First-principles data

AcPaHfS6 (P-31c) / r2SCAN+rVV10 / quadrupole coupling size (Hf) 376 MHz / highest NQR line (Hf) 80.5 MHz / field gradient Vzz (S) 1.75 ×10²¹ V/m² / field gradient's asymmetry (S) 0.42 / quadrupole coupling size (S) 2.93 MHz / highest NQR line (S) 1.51 MHz
SrCaBiI (R-3m) / r2SCAN+rVV10 / quadrupole coupling size (Ca) 0.747 MHz / highest NQR line (Ca) 0.160 MHz / field gradient Vzz (Bi) 5.16 ×10²¹ V/m² / field gradient's asymmetry (Bi) 0.00 / quadrupole coupling size (Bi) 52.7 MHz / highest NQR line (Bi) 8.78 MHz
Ba2Ag2AsP (P-6m2) / r2SCAN+rVV10 / quadrupole coupling size (As) 72.3 MHz / highest NQR line (As) 36.2 MHz / field gradient Vzz (P) -5.00 ×10²¹ V/m² / field gradient's asymmetry (P) 0.00
HfTiB3 (Cmcm) / DFT-r2SCAN / quadrupole coupling size (Ti) 14.8 MHz / highest NQR line (Ti) 3.13 MHz
Tl2AgCrBr6 (P21/c) / r2SCAN+U+rVV10 / quadrupole coupling size (Cr) 0.711 MHz / highest NQR line (Cr) 0.361 MHz
Sc3Cu2Zn3 (P-62m) / DFT-r2SCAN / quadrupole coupling size (Cu) 16.0 MHz / highest NQR line (Cu) 7.98 MHz / field gradient Vzz (Zn) 5.13 ×10²¹ V/m² / field gradient's asymmetry (Zn) 0.68 / quadrupole coupling size (Zn) 15.1 MHz / highest NQR line (Zn) 4.22 MHz
CsBaUCl6 (P-31c) / r2SCAN+U / quadrupole coupling size (Ba) 29.8 MHz / highest NQR line (Ba) 14.9 MHz / field gradient Vzz (Cl) 2.55 ×10²¹ V/m² / field gradient's asymmetry (Cl) 0.86 / quadrupole coupling size (Cl) 5.05 MHz / highest NQR line (Cl) 2.82 MHz
Ba2Zn7Ga (P-4m2) / DFT-r2SCAN / quadrupole coupling size (Ga) 14.6 MHz / highest NQR line (Ga) 7.28 MHz
beta1-NiZn (P4/mmm) / DFT-r2SCAN / quadrupole coupling size (Zn) 1.07 MHz / highest NQR line (Zn) 0.320 MHz
MoCrB2 (I-4m2) / DFT-r2SCAN / quadrupole coupling size (Cr) 9.62 MHz / highest NQR line (Cr) 5.00 MHz
K2CuP (Cmcm) / r2SCAN+rVV10 / quadrupole coupling size (Cu) 53.9 MHz / highest NQR line (Cu) 27.0 MHz / field gradient Vzz (P) -0.166 ×10²¹ V/m² / field gradient's asymmetry (P) 0.97
CaNiSiN (P4/nmm) / DFT-r2SCAN / quadrupole coupling size (N) 0.352 MHz / highest NQR line (N) 0.264 MHz
MgZr2Al3 (R-3m) / DFT-r2SCAN / quadrupole coupling size (Zr) 5.47 MHz / highest NQR line (Zr) 1.64 MHz / field gradient Vzz (Al) 0.80 ×10²¹ V/m² / field gradient's asymmetry (Al) 0.93 / quadrupole coupling size (Al) 2.83 MHz / highest NQR line (Al) 0.757 MHz
RbGd2CuS4 (Cmcm) / DFT-r2SCAN / quadrupole coupling size (Gd) 74.7 MHz / highest NQR line (Gd) 37.4 MHz / field gradient Vzz (Cu) -2.57 ×10²¹ V/m² / field gradient's asymmetry (Cu) 0.61 / quadrupole coupling size (Cu) 13.7 MHz / highest NQR line (Cu) 7.24 MHz
CoNi6Cu2 (P-6m2) / DFT-r2SCAN / quadrupole coupling size (Cu) 1.86 MHz / highest NQR line (Cu) 0.931 MHz
SrCu2AlS4 (I-42m) / DFT-r2SCAN / quadrupole coupling size (Cu) 8.58 MHz / highest NQR line (Cu) 4.29 MHz / field gradient Vzz (Al) -0.23 ×10²¹ V/m² / field gradient's asymmetry (Al) 0.00 / quadrupole coupling size (Al) 0.798 MHz / highest NQR line (Al) 0.239 MHz
SrPd2Ag3 (P6/mmm) / DFT-r2SCAN / quadrupole coupling size (Pd) 78.5 MHz / highest NQR line (Pd) 23.6 MHz / field gradient Vzz (Ag) 10.5 ×10²¹ V/m² / field gradient's asymmetry (Ag) 0.55
BaScGe (P4/nmm) / r2SCAN+rVV10 / quadrupole coupling size (Sc) 21.8 MHz / highest NQR line (Sc) 4.66 MHz / field gradient Vzz (Ge) 4.65 ×10²¹ V/m² / field gradient's asymmetry (Ge) 0.00 / quadrupole coupling size (Ge) 22.0 MHz / highest NQR line (Ge) 3.67 MHz
K3Na3MnI8 (R-3m) / r2SCAN+U+rVV10 / quadrupole coupling size (Na) 0.440 MHz / highest NQR line (Na) 0.227 MHz / field gradient Vzz (Mn) 0.27 ×10²¹ V/m² / field gradient's asymmetry (Mn) 0.00 / quadrupole coupling size (Mn) 2.15 MHz / highest NQR line (Mn) 0.645 MHz
CaNiPN (P4/nmm) / DFT-r2SCAN / quadrupole coupling size (N) 0.908 MHz / highest NQR line (N) 0.681 MHz
Hf4In2BN (P-3m1) / DFT-r2SCAN / quadrupole coupling size (B) 0.288 MHz / highest NQR line (B) 0.144 MHz / field gradient Vzz (N) -0.82 ×10²¹ V/m² / field gradient's asymmetry (N) 0.00 / quadrupole coupling size (N) 0.407 MHz / highest NQR line (N) 0.305 MHz
C13H8CuF3N2Se (C2/m) / r2SCAN+rVV10 / quadrupole coupling size (Cu) 15.5 MHz / highest NQR line (Cu) 7.80 MHz / field gradient Vzz (Se) 53.9 ×10²¹ V/m² / field gradient's asymmetry (Se) 0.34
RbLiF2 (C2/c) / DFT-r2SCAN / quadrupole coupling size (Li) 0.087 MHz / highest NQR line (Li) 0.046 MHz
MgCuZn4 (Pmma) / DFT-r2SCAN / quadrupole coupling size (Cu) 7.13 MHz / highest NQR line (Cu) 3.74 MHz
MgPt(BO3)2 (R-3) / DFT-r2SCAN / quadrupole coupling size (B) 2.71 MHz / highest NQR line (B) 1.36 MHz / field gradient Vzz (O) 10.9 ×10²¹ V/m² / field gradient's asymmetry (O) 0.93 / quadrupole coupling size (O) 6.75 MHz / highest NQR line (O) 1.81 MHz
Nb2Ru5GaSi2 (P4/mbm) / DFT-r2SCAN / quadrupole coupling size (Ga) 11.8 MHz / highest NQR line (Ga) 5.89 MHz / field gradient Vzz (Si) 0.78 ×10²¹ V/m² / field gradient's asymmetry (Si) 0.58
ZnAlBS4 (I-4) / DFT-r2SCAN / quadrupole coupling size (Al) 1.54 MHz / highest NQR line (Al) 0.463 MHz / field gradient Vzz (B) 0.00 ×10²¹ V/m² / field gradient Vzz (S) -11.0 ×10²¹ V/m² / field gradient's asymmetry (S) 0.72 / quadrupole coupling size (S) 18.4 MHz
K2Al2Si3S10 (Fdd2) / r2SCAN+rVV10 / quadrupole coupling size (Al) 3.86 MHz / highest NQR line (Al) 1.14 MHz
Mg2TaPd8 (C2/m) / DFT-r2SCAN / quadrupole coupling size (Ta) 277 MHz / highest NQR line (Ta) 58.3 MHz
C6H38B2MgN18 (R-3) / r2SCAN+rVV10 / quadrupole coupling size (B) 0.284 MHz / highest NQR line (B) 0.142 MHz / field gradient Vzz (C) 3.01 ×10²¹ V/m² / field gradient's asymmetry (C) 0.58
La2MgAlTe5 (Cmc21) / r2SCAN+rVV10 / quadrupole coupling size (Al) 2.95 MHz / highest NQR line (Al) 0.839 MHz
K2Mn(PO4)2 (P-3) / r2SCAN+U / quadrupole coupling size (Mn) 4.79 MHz / highest NQR line (Mn) 1.44 MHz / field gradient Vzz (P) -2.19 ×10²¹ V/m² / field gradient's asymmetry (P) 0.00